Calculated properties

## CdZn4Se4Te in Imm2, (010) surface, 8.2 Å film
DFT (LDA) results
ionization energy: 5.20 eV

## (001) pyrite-type iron ditelluride surface, t_film = 12.4 Å
DFT-PBEsol results
E_vac − E_CBM: 4.60 eV

## silver tetracyanoborate in P4̄3m, In atom occupying an Ag lattice site, 1/4 substitution
DD-r2SCANH results
calculated largest eigenvalue gap in the neighborhood of the Fermi level: 6.933 eV
calculated HOMO-LUMO gap: 6.933 eV

## CoPdGe₂Si₂ in R3m, Sn atom occupying a Si lattice site (4-fold site), 1/8 substitution
optB86b-vdW results
remark: doubtful: it includes the strain energy of another functional's geometry
ΔE_sub: 0.27 eV

## TaW₂S₃Se₃ in Cm
DFT (LDA) results
N(E) within ~0.2 eV of EF: 0.331 states/eV per atom

## MoMnCo₂ in P4/mmm, Zn atom occupying a Mn lattice site, 1/8 substitution
DFT-PBEsol results
N(E) within ~0.4 eV of EF: 0.898 states/eV per atom
spin polarization near EF: -2.47 %
net magnetic moment of the simulation cell (spin only): 6.342 μ_B
maximum atom-resolved spin moment: 1.349 μ_B

## WMoS₂Te₂ in R3m, Sb atom occupying a Mo lattice site, 1/4 substitution
DFT-PBEsol results
remark: doubtful: the moment doesn't fit the electron count, so bands are partly filled on this k-mesh
net magnetic moment of the simulation cell (spin only): 0.758 μ_B
maximum atom-resolved spin moment: 0.101 μ_B

## Sn₂GeSi₃N₈ in C2/m
AM05 results
calculated largest eigenvalue gap in the neighborhood of the Fermi level: 1.058 eV
calculated HOMO-LUMO gap: 1.058 eV

## Sc₂TiN₃ in I4/mmm, B atom occupying a N lattice site (next to 5 Sc and 1 Ti), 1/15 substitution
rev-vdW-DF2 results
N(E) within ~0.4 eV of EF: 0.192 states/eV per atom

## (110) cerium disilicide surface in I4₁/amd, t_film = 5.7 Å
BEEF-vdW results
workfunction: 3.86 eV

## WMoGeSi3 in P4mm, neutral Mo-on-W antisite, 24-atom cell, from the pure elements
DFT (LDA) results
remark: doubtful: it includes the strain energy of another functional's geometry
defect formation enthalpy ΔHf: -0.48 eV

## (112̄0) Au₃Cu surface in R3̄m, t_film = 8.5 Å
vdW-DF3-opt2 results
N(E) within ~0.2 eV of EF: 0.331 states/eV per atom

## stannite Cu₂HgSnSe₄ in I4̄2m, Fe atom occupying a Sn lattice site, 1/4 substitution
DFT (LDA) results
remark: doubtful: the moment doesn't fit the electron count, so bands are partly filled on this k-mesh
calculated HOMO-LUMO gap: 0.000 eV

## Ba3MnSb2O6 in P-3, Cs substituting for Ba (9-fold site), 1 in 9
PBEsol+DMFT results
long-time d-shell moment in the paramagnet (maximum over sites): 4.784 μ_B
largest unscreened (instantaneous) d-shell local moment: 4.807 μ_B

## Mn₃FeB₃C in Pm
MACE-MPA-0 (machine-learned potential) results
formation energy: -0.32 eV atom⁻¹

## La₄Ge₃ in I4̄3d, neutral interstitial H atom, 28-site supercell
HISS+SOC results
remark: doubtful
N(E) within ~0.4 eV of EF: 0.316 states/eV per atom

## SbSeCl in P2₁/m, nanosheet, 2-layer stack
EV93 results
E_vac − E_CBM: 4.35 eV

## (110) TiMnPtAl surface in F4̄3m, t_film = 8.5 Å
DFT-r2SCAN results
E_vac − E_CBM: 4.45 eV

## Hf₂Zr₂WC₅ in R3m
DFT-r2SCAN results
N(E) within ~0.4 eV of EF: 0.201 states/eV per atom

## Sr₂MgPt₂Sn₃ in Cm
DFT-PBEsol results
volume per atom: 23.8 A^3/atom

## MgCd2Te3 in P3m1, Se substituting for Te (site 3 of 6), 1 in 18
DFT-r2SCAN results
calculated largest eigenvalue gap in the neighborhood of the Fermi level: 1.496 eV
calculated HOMO-LUMO gap: 1.496 eV

## SrCaCu₂P₂ in P3̄m1, neutral Cu monovacancy, 24-site supercell
r2SCAN+rVV10 results
N(E) within ~0.4 eV of EF: 0.163 states/eV per atom

## (110) In₂AsSb surface in Pmc2₁, t_film = 11.6 Å
TM results
ionization energy: 4.73 eV

## 3R-silver gallium oxide, Hf atom occupying a Ga lattice site, 1/7 substitution
PET-OMat-S+D3(BJ) (machine-learned potential) results
ΔE_sub: -3.84 eV

## CaAsP₂ in P1̄
DFT-PBEsol results
volume per atom: 20.3 A^3/atom

## (110) MgMn₂Rh₃ surface in P4/mmm, t_film = 8.5 Å
DFT-r2SCAN results
surface energy per unit area: 1.89 J/m2

## Ge3Si in Pmm2, (010) surface, 19.5 Å film, hydrogen-capped
DFT-HSE06 results
ionization energy: 4.47 eV

## Pt₆Cu₅Al in Cmmm
DFT-PBEsol results
remark: without LO-TO splitting
top zone-centre optical mode: 316 cm⁻¹

## Mg4ZnSn3 in P4/mmm, (110) surface, 6.8 Å film
rev-vdW-DF2 results
N(E) within ~0.2 eV of EF: 0.418 states/eV per atom

## Y2ZnAl in Fm-3m
DFT-r2SCAN results
N(E) within ~0.4 eV of EF: 0.568 states/eV per atom

## Sb₄STe₅ in Cm, nanosheet, 3-layer stack
r2SCAN+D3(BJ) results
remark: doubtful
E_vac − E_CBM: 4.17 eV

## CsCl2 in I4/mmm, (110) surface, 10.0 Å film
EV93 results
calculated lowest direct bandgap: 2.908 eV